Computed values

crystal, space group, system, functional, remark, ²⁹Si isotropic hyperfine coupling constant [MHz], anisotropic ²⁹Si hyperfine constant b (A∥ = a + 2b) [MHz]
4H-SiC, -, "Si-on-C antisite neighboring vanadium incorporated on the Si sublattice, 4H polytype, charge 0, spin 1/2, on the quasi-cubic site of C and the quasi-cubic site of Si, about C1 symmetry, nucleus: Si with 4 C at 1.86 to 1.94 Å, 2.67 Å from the atom with the most spin", PBEsol on HSE06 geometries, the isotropic part lacks core polarization, -25.1, -0.72
diamond cubic Si, Fd-3m, "Se on Si's site next to interstitial Cl, charge 0, spin 1/2, about Cs symmetry, nucleus: Si with 4 Si at 2.35 to 2.37 Å, 5.82 Å from the atom with the most spin, mean of 2 alike", r2SCAN on HSE06 geometries, probably depends on the cell's size; sensitive to the k-mesh; the isotropic part lacks core polarization, -18.9, -0.40